gaseous Mg(OH)(OtBu), name: (tert-butoxo)(hydroxo)magnesium by G0W0@ωB97X-D3(BJ)//ωB97X-D3(BJ) (remark: not checked against measurements) → binding energy of occupied level 8, counted from the highest, with levels of like energy grouped 15.7 eV, binding energy of occupied level 9, counted from the highest, with levels of like energy grouped 16.1 eV, binding energy of occupied level 10, counted from the highest, with levels of like energy grouped 18.1 eV, binding energy of occupied level 11, counted from the highest, with levels of like energy grouped 22.1 eV, binding energy of occupied level 12, counted from the highest, with levels of like energy grouped 24.3 eV, binding energy of occupied level 13, counted from the highest, with levels of like energy grouped 29.3 eV
gaseous GaCl2(OCH2CF3), name: dichloro(2,2,2-trifluoroethoxo)gallium by G0W0@ωB97X-D3(BJ)//ωB97X-D3(BJ) (remark: not checked against measurements) → binding energy of occupied level 8, counted from the highest, with levels of like energy grouped 15.4 eV, binding energy of occupied level 9, counted from the highest, with levels of like energy grouped 16.0 eV, binding energy of occupied level 10, counted from the highest, with levels of like energy grouped 16.1 eV, binding energy of occupied level 11, counted from the highest, with levels of like energy grouped 16.5 eV, binding energy of occupied level 12, counted from the highest, with levels of like energy grouped 16.8 eV, binding energy of occupied level 13, counted from the highest, with levels of like energy grouped 17.3 eV
gaseous SiF3Br, name: bromotrifluorosilane by G0W0@ωB97X-D3(BJ)//ωB97X-D3(BJ) (remark: not checked against measurements) → binding energy of occupied level 8, counted from the highest, with levels of like energy grouped 20.7 eV, binding energy of occupied level 9, counted from the highest, with levels of like energy grouped 25.5 eV, binding energy of occupied level 10, counted from the highest, with levels of like energy grouped 38.3 eV, binding energy of occupied level 11, counted from the highest, with levels of like energy grouped 39.1 eV
gaseous SnMe3F, name: fluorotrimethyltin by G0W0@ωB97X-D3(BJ)//ωB97X-D3(BJ) (remark: not checked against measurements) → binding energy of occupied level 8, counted from the highest, with levels of like energy grouped 22.8 eV, binding energy of occupied level 9, counted from the highest, with levels of like energy grouped 34.2 eV
gaseous SiH2(NH2)2, name: diaminosilane by G0W0@ωB97X-D3(BJ)//ωB97X-D3(BJ) (remark: not checked against measurements) → binding energy of occupied level 8, counted from the highest, with levels of like energy grouped 26.8 eV
gaseous SnH2(NH2)2, name: diamidodihydridotin by G0W0@ωB97X-D3(BJ)//ωB97X-D3(BJ) (remark: not checked against measurements) → binding energy of occupied level 8, counted from the highest, with levels of like energy grouped 26.1 eV
gaseous SnF4(AsH3), name: (arsine)tetrafluorotin by G0W0@ωB97X-D3(BJ)//ωB97X-D3(BJ) (remark: not checked against measurements) → binding energy of occupied level 8, counted from the highest, with levels of like energy grouped 22.8 eV, binding energy of occupied level 9, counted from the highest, with levels of like energy grouped 35.6 eV, binding energy of occupied level 10, counted from the highest, with levels of like energy grouped 36.2 eV
gaseous SbCl2Br, name: bromodichloroantimony by G0W0@ωB97X-D3(BJ)//ωB97X-D3(BJ) (remark: not checked against measurements) → binding energy of occupied level 8, counted from the highest, with levels of like energy grouped 18.4 eV, binding energy of occupied level 9, counted from the highest, with levels of like energy grouped 24.4 eV, binding energy of occupied level 10, counted from the highest, with levels of like energy grouped 25.1 eV, binding energy of occupied level 11, counted from the highest, with levels of like energy grouped 25.9 eV